Calculated properties

sodalite-type Cd4Al6O12S was studied in HSE06, where its calculated lowest direct bandgap equals 4.41 eV and its calculated band gap with SOC equals 4.35 eV. monoclinic KLi3O2 (potassium lithium oxide) in P21/c was studied in HSE06, where its calculated lowest direct bandgap equals 4.79 eV and its calculated band gap with SOC equals 4.79 eV. Within HSE06, LiTl2InF6 in Fm-3m is found to have a calculated lowest direct bandgap of 5.14 eV, a calculated band gap with SOC of 4.98 eV and a calculated direct gap E_g,dir with spin-orbit coupling included of 4.98 eV. triclinic AgGeF6 in P-1 was studied in HSE06, where its calculated lowest direct bandgap equals 3.12 eV. Within HSE06, C5H11O6P in P-1 is found to have a calculated lowest direct bandgap of 7.33 eV and a calculated band gap with SOC of 7.12 eV. Within HSE06, C15H14N3O2Pd in P-1 is found to have a calculated lowest direct bandgap of 2.58 eV and a calculated band gap with SOC of 2.51 eV. monoclinic Li2Ca3MgSi2N6 in C2/m was studied in HSE06, where its calculated lowest direct bandgap equals 3.92 eV and its calculated band gap with SOC equals 3.92 eV. Within HSE06, triclinic C14H40N6O16 in P-1 is found to have a calculated lowest direct bandgap of 5.19 eV and a calculated band gap with SOC of 5.17 eV. Within HSE06, tetragonal Ga4Sb3As in I-42m is found to have a calculated lowest direct bandgap of 0.88 eV, a calculated band gap with SOC of 0.66 eV and a calculated direct gap E_g,dir with spin-orbit coupling included of 0.66 eV. As measured, GaAs0.25Sb0.75 (alloy, F-43m) has a band gap of 0.68 eV (polycrystal, 300 K, optical). triclinic CsGaCl3 (cesium gallium chloride) in P-1 was studied in HSE06, where its calculated lowest direct bandgap equals 5.06 eV and its calculated band gap with SOC equals 5.03 eV. monoclinic K2Tl2HgBr6 (potassium thallium mercury bromide) in C2/m was studied in r2SCAN+rVV10, where its calculated lowest direct bandgap equals 2.23 eV and its calculated band gap with SOC equals 2.17 eV. Ba3LaInSe6 in R-3c was studied in HSE06, where its calculated lowest direct bandgap equals 2.55 eV and its calculated band gap with SOC equals 2.43 eV.